First-principles data

* C₅FeO₅ [C2/c]: M06-SX computed Eg 5.3 eV
* ordered Hg₀.₆Cd₀.₄S [R3̄m]: MVS computed Eg 0.2 eV
* Au₃AgSn₃ [Cm]: AM05 computed Eg 0.0 eV
* TiHf₂NbO₈ [Cm], -1.2% strain applied along the [001] axis: DFT (PBEsol) computed Eg 0.0 eV
* SnCd₃SeTe₃ [Amm2], [100]–[010] shear strain: +3%: hybrid DFT (HSE06) computed Eg 0.5 eV
* SrScS2 [R-3m]: HISS computed Eg 0.0 eV
* CaPdSb [P63/mmc], on the lattice of SrPdSb: hybrid DFT (HSE06) computed Eg 0.0 eV
* A15 Ta₃Sn: DFT (r2SCAN) computed Eg 0.0 eV; vs measured: band gap = 0 eV (A15, a metal, no gap)
* ScNaV2O7 [C2], on the lattice of ScAgV2O7: DFT (r2SCAN) computed Eg 3.5 eV
* KZn₂I₅ [C2]: DFT (r2SCAN) computed Eg 3.5 eV
* Hf₃O [P3̄1c]: MS-B86bl computed Eg 0.0 eV
* TiSnPtS6 [P-31c]: B3PW91 computed Eg 1.8 eV